Crystal & Space group & Case & Method & Remark & Result \\
\hline
the reaction cyclo[CH(SiCl)CHCHCHCH]* → cyclo[CH(Si)CHCHCHCH]* + Cl* on Si-terminated CoSi2(111) & - & - & rev-vdW-DF2 & not checked against measurements & energy of reaction with all species adsorbed separately 0.05 eV \\
rock salt Ga0.75Sc0.25N with compensating vacancies on 4.17% of the cation sites and compensating vacancies on 4.17% of the N sites & - & cell and ions relaxed to zero stress, single Ga$_{34}$Sc$_{12}$N$_{46}$ SQS cell & DFT-LDA & - & a 4.284 Å \\
titanium silicide (TiSi) & No. 62 & diffusion of interstitial C, [001] direction, where diffusivity is lowest & r²SCAN+rVV10 + harmonic transition-state theory on rescaled r²SCAN geometries and vibrations & not checked against measurements; reaching this path from the most stable site may cost more & log₁₀ D (D in m²/s) at 100 °C -30.5; log₁₀ D (D in m²/s) at 400 °C -19.7; log₁₀ D (D in m²/s) at 800 °C -14.6; apparent activation energy of the diffusion coefficient at 400 °C 1.81 eV; common logarithm of the diffusion frequency factor D₀ in m²/s at 400 °C -6.2 \\
tetragonal (P42/nmc) ZrO2 with Gd on 12.5% of the cation sites and compensating vacancies on 3.12% of the O sites & - & clamped to the polar phase's (001) plane at 0% biaxial strain, in its own lowest orientation, one quasi-random Zr28Gd4O62 cell & r²SCAN+rVV10 & the tetragonal cell is distorted, and is tetragonal only on average & density 6.243 g/cm^3; effective polar phonon frequency 228 cm⁻¹ \\
clean W(110) & - & reaction MoOCl4 → MoOCl3* + Cl* at a full inhibitor layer of butylphosphonic acid (bound by BuPO3H2 → PC4H10O3* + ½ H2; 5.4 per nm²), in-plane cell area 1.48 nm², pressure of the gas 10 Pa & transition-state theory on optB88-vdW//r²SCAN+rVV10 & not checked against measurements; each molecule is taken to wait as the bound ion; from a constrained structure, not a true saddle; includes a rearrangement of the surface; the adsorbed precursor is ionized, so this holds only at about one per cell; the inhibitors move aside, over an unknown barrier; the product can fall back, so it assumes a further step that takes 1 s; the top may be a constrained point on the way into the layer; with estimated vibrations & base-10 logarithm of the per-site net rate in s⁻¹ at 250 °C, assuming no competing reactions -11.5; base-10 logarithm of the per-site net rate in s⁻¹ at 400 °C, assuming no competing reactions -9.3; base-10 logarithm of the per-site net rate in s⁻¹ at 550 °C, assuming no competing reactions -8.0 \\
SF$_{3}$ + F channel of gas-phase SF$_{4}$ dissociation & - & - & PBE0-D3(BJ)//ωB97X-D3(BJ) & not checked against measurements & bond dissociation energy at 0 K 3.88 eV \\
the gas-phase dissociative ionization e⁻ + Mn2(CO)10 → Mn(CO)5⁺ + Mn(CO)5 + 2 e⁻ & - & - & B2GP-PLYP-D3(BJ)//ωB97X-D3(BJ) & this method's mean absolute error is over its lab check's limit; the double hybrid and the other functionals disagree & 0 K thermochemical threshold energy 10.54 eV \\
gaseous TiCl(OH)3 & - & name: chlorotrihydroxotitanium & ωB97X-D3(BJ) & - & r(Ti-Cl) 2.223 Å; center-to-ligand Ti-O separation 1.783 Å; θ_Cl-Ti-O 109 °; minimum bond angle θ(O–Ti–O) 109 °; largest O–Ti–O bond angle 110 ° \\
gaseous CoH & - & name: cobalt monohydride & binary-encounter-Bethe (BEB) theory on Hartree-Fock orbitals with an ωB97M-V threshold & not checked against measurements; Hartree-Fock's electronic state may differ from DFT's & total electron-impact ionization cross section at 10 eV 0.354 Å²; total electron-impact ionization cross section at 12 eV 0.785 Å²; total electron-impact ionization cross section at 15 eV 1.47 Å²; total electron-impact ionization cross section at 20 eV 2.37 Å²; total electron-impact ionization cross section at 30 eV 3.43 Å²; total electron-impact ionization cross section at 50 eV 4.04 Å² \\
amorphous In-Zn oxide (In:Zn = 1:3) & - & O atom (of a hydroxyl; neighbours Zn at 2.01 Å (which has 4 O), Zn at 2.23 Å (4 O), Zn at 2.32 Å (4 O), In at 2.47 Å (6 O); H at 0.989 Å; 0.99 Å from the defect) at an O vacancy holding two H (charge +2; as one H on metal and a hydroxyl; the missing O was bonded to 2 In and 2 Zn; nearest metals Zn at 1.8 Å, Zn at 2.3 Å, In at 2.5 Å, In at 2.6 Å and Zn at 2.8 Å) & HSE06 ΔSCF on r²SCAN geometries & a learned potential made the glass; without the cell's charged background, about 0.2 eV higher per unit of positive charge & XPS chemical shift ΔE$_{b}$ of the O 1s level relative to its mean in the defect-free film 1.51 eV \\
amorphous indium gallium zinc oxide with an atomic ratio of In:Ga:Zn = 2:3:1 & - & O atom (neighbours Ga at 1.82 Å (which has 3 O), Zn at 1.97 Å (4 O), In at 2.26 Å (6 O); 1.74 Å from the defect) at an O vacancy (charge 0; the missing O was bonded to 1 In, 1 Ga and 1 Zn; nearest metals Ga at 1.4 Å, Zn at 2.0 Å, In at 2.0 Å, In at 3.3 Å and Zn at 3.4 Å) & HSE06 on r²SCAN geometries & such values missed their lab check; a learned potential made the glass & ¹⁷O QCC (C_Q) 4.59 MHz; asymmetry parameter η of the electric field gradient tensor 0.49 \\
MFM capacitor at 0 V (ferroelectric: Pca21 HfO$_{2}$ (111), both electrodes: Pt (111)) & - & single-domain film of 6 cation layers, sharp interfaces, fcc Pt electrodes strained to the film lattice, P relative to cubic fluorite & LDA on r²SCAN+rVV10 geometries & not checked against measurements; an electrode reconstructed & E$_{⊥}$ in the film (normal to the film plane, negative if opposing P) 0.7 MV/cm \\
amorphous Si3N4 with 4.3 NH2 and 4.3 NH per nm² & - & MoCl5 adsorbed on a full inhibitor layer of HCOOH (bound by HCOOH + NH2* → CHO2* + NH3; 4.3 per nm²), less one molecule per cell,, 1.16 nm² cell & transition-state theory on HSE06-D3(BJ)//r²SCAN+rVV10 & not checked against measurements; one patch of a glass that a learned potential made; the slab has a lower form; with estimated vibrations & Arrhenius activation energy for molecular desorption (400 °C) 1.35 eV; decadic logarithm of the molecular desorption rate constant in s⁻¹ at 250 °C 4.6; decadic logarithm of the molecular desorption rate constant in s⁻¹ at 400 °C 7.5; decadic logarithm of the molecular desorption rate constant in s⁻¹ at 550 °C 9.3 \\
the gas-phase ion-pair formation e⁻ + SiEt(OMe)3 → SiEt(OMe)2⁺ + OCH3⁻ + e⁻ & - & - & ωB97M-V//ωB97X-D3(BJ) & not checked against measurements & 0 K thermochemical threshold energy 9.54 eV \\
gas-phase dissociative ionization e⁻ + SiMe3Br → SiMe3⁺ + Br + 2 e⁻ & - & - & ωB97M-V//ωB97X-D3(BJ) & not checked against measurements & 0 K thermochemical threshold energy 10.40 eV \\
gaseous RhCp(NCMe) & - & name: (acetonitrile)(cyclopentadienyl)rhodium & ωB97M-V//ωB97X-D3(BJ) & - & Rh 4d character of the orbital vacated on vertical ionization 45 %; C 2p character of the orbital vacated on vertical ionization 37 %; Rh 5s character of the orbital vacated on vertical ionization 12 %; root-mean-square orbital radius r$_{rms}$ of the electron removed by vertical ionization 1.9 Å \\
clean Cu(111) & - & C atom (in C5CrO5; bonded to O and Cr, and to Cu of the surface; one of 4 alike) of reacted Cr(CO)6 (split into C5CrO5 (on Cu) and CO (on Cu)), surface coverage 1.14 nm⁻² & r²SCAN+rVV10 & other products may be lower & bond length d(C-O) 1.16 Å; bond length d(C-Cr) 1.92 Å; adsorbate–surface C–Cu bond length 2.30 Å; height relative to the topmost heavy atom of the surface before adsorption 2.4 Å \\
CCN(a) → C2(a) + N(a) on the Al-terminated (100) face of RuAl & - & - & optB88-vdW//rev-vdW-DF2 & not checked against measurements & energy of reaction with all species adsorbed separately 0.38 eV \\
alpha-Al$_{2}$O$_{3}$ & - & Mg$_{\mathrm{i}}$, each chemical potential set to the energy per atom of the pure element & r²SCAN with HSE06 band edges & a lower state may be missing; not checked against measurements & midgap formation energy 2.25 eV; most stable charge state with the Fermi level at midgap 2 e \\
first TS of Si-N bond scission by HF in aqueous solution (Si(NH$_{2}$)$_{2}$(OH)-NH$_{2}$ cluster model of silicon nitride) & - & 3 further explicit waters, etchant at 1 mol/L, associative path; at this point: Si-F forms & ωB97M-V/SMD//B3LYP-D4 & - & Wiberg bond order between the central Si and the leaving N 0.81; q$_{IAO}$(central Si) 1.83 e; q$_{IAO}$(leaving N) -1.02 e; forming-bond Si–F Wiberg index 0.10 \\
gaseous Sb(OMe)2⁻ & - & singlet, anion of: dimethoxoantimony & ωB97X-D3(BJ) & - & zero-point vibrational energy 2.231 eV \\
the gas-phase dissociative ionization e⁻ + Ta(iPr)Cl4 → TaCl4⁺ + iPr + 2 e⁻ & - & - & ωB97M-V//ωB97X-D3(BJ) & not checked against measurements & 0 K thermochemical threshold energy 9.27 eV \\
Cl-modified α-quartz SiO$_{2}$(0001) with Cl in place of 6.3 OH per nm², on a surface of 9.7 geminal silanols per nm² & - & 1.44 nm² surface cell & r²SCAN+rVV10 & from a provisional projection & ICOHP_avg,before of retained Si–O back bonds for surface Si that ends up bonded to 1 added Cl -8.92 eV; back-bond strength as mean ICOHP after modification, intact Si–O bonds of surface Si bonded to 1 added Cl -8.85 eV \\
gaseous MgCl(OEt)⁻ & - & doublet, anion of: chloro(ethoxo)magnesium & ωB97X-D3(BJ) & - & Hirshfeld atomic charge of Mg 0.06 e; Hirshfeld atomic charge of Cl -0.51 e; Hirshfeld charge on the ethoxy ligand -0.56 e; Hirshfeld spin population on the Mg atom 0.91; Hirshfeld spin population on the Cl atom 0.05; ethoxy group spin population (Hirshfeld) 0.04 \\
the gas-phase reaction BH2(SMe) → BH + MeSH & - & - & r²SCAN-D4//PBE0-D3(BJ) & not checked against measurements; the program warned about an electronic state & reaction enthalpy ΔH$_{r}$ at T = 298 K 479.6 kJ mol⁻¹ \\
gas-phase reaction SiMe2(OMe)2 + H2O → SiMe2(OH)(OMe) + MeOH & - & - & transition-state theory on ωB97M-V//PBE0-D3(BJ) & not checked against measurements; the barrier from the reactants' complex may be much higher & log10 of the pseudo-first-order rate coefficient (s⁻¹) at 200 °C under 100 Pa of the co-reactant -10.0; log10 of the pseudo-first-order rate coefficient (s⁻¹) at 300 °C under 100 Pa of the co-reactant -7.9; log10 of the pseudo-first-order rate coefficient (s⁻¹) at 400 °C under 100 Pa of the co-reactant -6.5 \\
gas-phase ion-pair formation e⁻ + GaMeCl2 → GaCl2⁻ + CH3⁺ + e⁻ & - & - & ωB97M-V//ωB97X-D3(BJ) & not checked against measurements & 0 K thermochemical threshold energy 9.84 eV \\
180° ferroelectric domain wall parallel to (100) in the polar orthorhombic (Pca2_1) phase of Hf$_{0.5}$Zr$_{0.5}$O$_{2}$ & - & with the tetragonal pattern reversed and the polar layers in register, cations ordered in planes that alternate along b & r²SCAN+rVV10 & not checked against measurements & calculated energy gap (of a single domain, on the supercell's k-mesh) 4.58 eV; calculated energy gap (with the walls, on the supercell's k-mesh) 4.40 eV; VBM energy measured from the VBM of a single domain 0.14 eV; conduction band minimum relative to that of a single domain -0.04 eV \\
intermetallic Lu$_{4}$PdGa$_{12}$ & No. 229 & crystal structure from r2SCAN & r²SCAN with spin–orbit coupling & - & Fermi velocity averaged over the Fermi surface 7.17 ×10⁵ m/s \\
bond-breaking step that turns adsorbed CH$_{3}$CH$_{2}$CH$_{2}$CH into adsorbed CH$_{3}$CH$_{2}$CH$_{2}$C plus hydrogen adatom on Ni/Si-terminated NiSi(111) & - & - & harmonic transition-state theory on optB88-vdW//rev-vdW-DF2 & the same calculation in rev-vdW-DF2 missed its lab check on barriers & 200 °C forward rate constant, log10(k/s⁻¹) 2.5; 300 °C forward rate constant, log10(k/s⁻¹) 4.4; 400 °C forward rate constant, log10(k/s⁻¹) 5.7; lg(k$_{rev}$/s⁻¹) at 300 °C, site-normalised, unit coverages 3.5 \\
Al2Sc & Fd-3m & Al on Sc's site & r²SCAN + dilute-defect thermodynamics & not checked against measurements & apparent defect formation energy at 300 °C, stoichiometric composition 1.59 eV; apparent activation energy of defect formation at 300 °C for a 0.2 at.% Al excess 0.00 eV; apparent activation energy of defect formation at 300 °C for a 0.2 at.% Sc excess 3.18 eV \\
amorphous form of InGaZnO$_{4}$ & - & O atom (bonded to 4 Zn; 3.19 Å from the defect) at an O vacancy holding one H (charge -1; as H on metal; the missing O was bonded to 3 In and 1 Zn; nearest metals Zn at 1.5 Å, Zn at 1.7 Å, Zn at 1.8 Å, Zn at 2.4 Å and Zn at 3.2 Å) & LAK on r²SCAN geometries & such values missed their lab check; a learned potential made the glass; metals trap two of the electrons, and in HSE06 such forms are almost never as stable as charge +1; includes a lasting rearrangement of the glass & ¹⁷O QCC (C_Q) 0.86 MHz \\